crystal; symmetry; system; functional; result
Al1 Ga1 Li2 O4; C2221, orthorhombic; biaxially strained by +2% in the (001) plane, cell otherwise fixed; PBE; electron band mass 0.45 mₑ
CsNaNiO2; C2/m; -; PBE+U; volume per atom 19 A^3/atom
Se1 Te3 Zn4; R3m, rhombohedral; -; PET-OMAD-S (machine-learned potential); "elastic stiffness c44 20.70 GPa; Poisson's ratio (Voigt–Reuss–Hill average) 0.297; polycrystalline longitudinal elastic wave velocity v_l 3.837 km/s; polycrystalline shear wave velocity 2.062 km/s; Debye temperature from elastic wave velocities 229.7 K"
Ba2 O6 Sn1 Ti1; Pmm2, orthorhombic; uniaxially strained by +1% along [001]; PET-OMat-S (machine-learned potential); "total energy per atom referenced to zero strain 0.581 meV per atom; tension-positive uniaxial stress 1.304 GPa"
2H-TaS2; -; at 6 gigapascals; PBE+SOC; calculated band gap E_g 0.0 eV
Ga2AsSb; P3m1; +1% biaxial strain in the (0001) plane; PBE+D3(BJ); "total energy per atom referenced to zero strain 1.941 meV per atom; average of the two in-plane principal stresses (tension taken as positive) 1.282 GPa"
InAl3O6; R32; +1% biaxial strain in the (0001) plane; PBEsol; "a 5.009 Å; cell parameter along the c axis 26.63 Å; density ρ 5.024 g/cm3; mean nearest-neighbour (NN) spacing 1.906 Å; shortest In–neighbor distance in the first coordination shell 2.089 Å; distance from indium to the furthest atom in its first coordination sphere 2.248 Å"
La1 O3 Y1; P3m1, trigonal; at 7.5 gigapascals; PBEsol; "frequency of the lowest Γ-point optical mode (negative values denote imaginary frequencies) 130.7 cm^-1; ⟨ε_∞⟩ 4.784"
antiperovskite La3InN; -; -1.2% isotropic strain within the (001) plane; MS2; electronic DOS in a window of about ±0.2 eV centered on the Fermi energy 0.483 states/eV per atom
SnGe4S4Se; R3m; -; PBE+rVV10L; calculated smallest valence-to-conduction band gap at the same k-point 0.301 eV
Al1 Ga3 O6; Cm, monoclinic; -; MACE-MPA-0 (machine-learned potential); volume per atom 11 A^3/atom
Cd2 Se3 Zn1; P3m1, trigonal; +0.75% isotropic strain within the (11-20) plane; PBEsol; "a 4.201 Å; cell parameter along the c axis 20.91 Å; density ρ 5.519 g/cm3; mean nearest-neighbour (NN) spacing 2.545 Å; shortest Zn–neighbor distance in the first coordination shell 2.452 Å; distance from zinc to the furthest atom in its first coordination sphere 2.532 Å"